r²SCAN+rVV10 gives the (20-3) surface of TaOI2Cl (C2/m) a surface energy σ of 0.15 J/m2.